Simulation summary

At the DFT-r2SCAN level, Ba5Au6 (Cmmm) shows a d_NN(Au–Au) of 2.79 angstrom and a minimum Ba–Au interatomic distance of 3.30 angstrom. According to r2SCAN+rVV10, C9H7ClN2S2 (P21, #4) has a minimum C–H interatomic distance of 1.08 angstrom, a minimum C–N interatomic distance of 1.29 angstrom, a d_NN(C–C) of 1.37 angstrom, a minimum C–Cl interatomic distance of 1.71 angstrom and a minimum C–S interatomic distance of 1.72 angstrom.